DFT results

Task: estimate the LDA result for a 2D sheet of rhombohedral Bi3Se4 (R-3m) (2 layers).
Answer: work function 4.81 eV

Q: What does PBE give for hcp iron(10-10) (4.3 Å film) (remark: doubtful)?
A: The work function is 4.88 eV.
In experiments on Fe (Im-3m), the work function is 4.67 eV.

Task: estimate the r2SCAN result for rock-salt yttrium bismuthide(001) (Fm-3m) (12.5 Å film).
Answer: work function 3.95 eV

Task: estimate the PBE+D3(BJ) result for a 2D sheet of monoclinic MgP2S6Ti (C2) (1 layer) (remark: not the ground state; doubtful).
Answer: work function 4.37 eV

Q: What does PBE give for hexagonal ordered Ta0.5Nb0.5C(11-20) (P-6m2) (5.6 Å film)?
A: The work function is 4.03 eV.

Q: What does LDA give for the (100) surface of GaAl6 (C2/m) (14.1 Å film)?
A: The work function is 4.15 eV.

Q: What does PBE give for the (110) surface of fluorite-type LuH2 (Fm-3m) (3.5 Å film)?
A: The work function is 2.43 eV.

Task: estimate the vdW-DF-cx result for orthorhombic CHfN2Zr2(001) (Immm) (14.7 Å film).
Answer: work function 2.14 eV

Task: estimate the PBEsol result for rock-salt cadmium selenide(110) (16.0 Å film).
Answer: work function 5.03 eV

Task: estimate the PBE+rVV10L result for the (10-10) surface of ZrN (P63/mmc) (8.2 Å film).
Answer: work function 4.05 eV
Experimentally, ZrN (Fm-3m) has a work function of 3.9 eV.

Task: estimate the PBE result for orthorhombic PdPtSi2(010) (Pmc2_1) (18.3 Å film).
Answer: work function 4.77 eV

Q: What does PBEsol give for the (10-10) surface of AuCuSb2 (P-3m1) (7.4 Å film)?
A: The work function is 4.28 eV.